DFT results

formula; system; theory; remark; result
dissociation of adsorbed NH3 to adsorbed NH2 and H on Rh(211) with 1.7 preadsorbed acetylacetonate ligands per nm²; 1.78 nm² cell, acac: acetylacetonate; harmonic transition-state theory on rev-vdW-DF2; this method missed its lab check on clean surfaces' barriers; "lg(k_fwd/s⁻¹) at 200 °C 2.8; lg(k_fwd/s⁻¹) at 300 °C 4.5; lg(k_fwd/s⁻¹) at 400 °C 5.8; log10(k_rev/s⁻¹) at 300 °C, per site at unit coverages 2.3"
reaction Ru(EtCp)(dmpd)* → Ru(CH3C(CH)CHC(CH2)CH3)(EtCp)* + H* on Ru(10-15) precovered with 11.8 H per nm²; 1.69 nm² cell, dmpd: 2,4-dimethylpentadienyl; harmonic transition-state theory on optB88-vdW//rev-vdW-DF2; "the same calculation in rev-vdW-DF2 missed its lab check on clean surfaces' barriers; may be too fast, as any rise to the separated fragments isn't counted"; "lg(k_fwd/s⁻¹) at 200 °C 10.8; lg(k_fwd/s⁻¹) at 300 °C 11.3; lg(k_fwd/s⁻¹) at 400 °C 11.7; log10 of the reactive sticking coefficient at 300 °C, neglecting site blocking by the layer 0.0"
the reaction NH* + O* → OH* + N* on Si/Ti-terminated Ti5Si3(0001); -; harmonic transition-state theory on RPBE//rev-vdW-DF2; "the program warned about an electronic state; an adsorbed atom has sunk below the surface; a much lower path may exist"; "log₁₀(k_1/s⁻¹), forward step, per site with θ = 1 for each adsorbed reactant, T = 200 °C -17.7; log₁₀(k_1/s⁻¹), forward step, per site with θ = 1 for each adsorbed reactant, T = 300 °C -12.4; log₁₀(k_1/s⁻¹), forward step, per site with θ = 1 for each adsorbed reactant, T = 400 °C -8.6; log10(k_rev/s⁻¹) at 300 °C, per site at unit coverages -15.5"
the reaction Ni(CH3CH(CH2)CH3)Cl* + H* → NiCl* + CH3CH(CH3)CH3* on Al-terminated Ni2Al3(10-11); -; harmonic transition-state theory on optB88-vdW//rev-vdW-DF2; "the same calculation in rev-vdW-DF2 missed its lab check on barriers; the path may rise further; only an estimate, as no saddle converged"; "log₁₀(k_1/s⁻¹), forward step, per site with θ = 1 for each adsorbed reactant, T = 200 °C 1.0; log₁₀(k_1/s⁻¹), forward step, per site with θ = 1 for each adsorbed reactant, T = 300 °C 3.1; log₁₀(k_1/s⁻¹), forward step, per site with θ = 1 for each adsorbed reactant, T = 400 °C 4.6; log10(k_rev/s⁻¹) at 300 °C, per site at unit coverages 4.1"